Calculated properties

According to Boltzmann equation in PET-OMat, on a structure that the potential relaxed and DFT didn't, α-Gd2Mo3O12 (temperature: 300) (remark: without scattering by spins) has a κph,b (300 K, MLIP + BTE) of 1.73 W/m-K and a lattice thermal conductivity κL in the c direction at 300 K from the phonon BTE with a machine learning interatomic potential of 1.88 W/m-K.